Simulation summary

Ge3Si [P3m1]
functional: PET-MAD-S 1.6 (machine-learned potential)
volume: 22.1 Å³ per atom